ScAlN2 in R-3m, -1.6% uniaxial strain along [11-20] by GGA-PBEsol → lowest optical phonon at the zone centre (negative if imaginary) 211.9 cm⁻¹, mean lattice thermal conductivity at 300 K 29.40 W/(m K), lattice thermal conductivity across the c axis at 300 K 29.76 W/(m K), lattice thermal conductivity along the c axis at 300 K 28.68 W/(m K), mean lattice thermal conductivity at 300 K with a single isotope of each element 29.41 W/(m K)